Calculated properties

compound, case, functional, remark, on-site moment of the Ru solute by Hirshfeld population analysis [Bohr magnetons]
Ru at the coincidence interface of Mo(110) with β-Si3N4(0001), "most stable site, one solute atom per 1.05 nm², matched at 15:2 surface cells, rotated by 19.5°, Si3N4 strained by 3.6% and 1.5%", r²SCAN, "an idealized interface, with no sites tried inside the Si3N4", 0.00